Calculations on a loss peak (mostly the bend of OH bonded to Si) in the infrared difference spectrum (after less before, reacting groups only, field normal to the surface, 20 cm-1 line width) of the step Sn-O-H* + HfCl4 → Sn-O-HfCl3* + HCl (earlier: SnCl4 binds at O-H and loses Cl as HCl, then H2O replaces the grafted group's Cl with OH, releasing HCl (three times)) on α-cristobalite SiO2(101) with a single-silanol density of 4.9 nm⁻² (lateral cell size 1.6 nm²) with r2SCAN+rVV10 (remark: such values missed their lab check in r2SCAN+rVV10; the product may have lower forms) yield a harmonic normal-mode frequency of 1100 1/cm.